Calculated properties

| crystal | space group | case | functional | remark | E$_{surf}$ [J/m2] |
|---|---|---|---|---|---|
| Au$_8$Pd$_2$Y(100) slab | #12 | film thickness 7.2 Å | WC | doubtful: it includes the strain energy of another functional's geometry | 1.57 |
| Al$_3$CoRu$_2$(100) slab | #129 | film thickness 4.1 Å | SevenNet-0 (machine-learned potential) | - | 2.15 |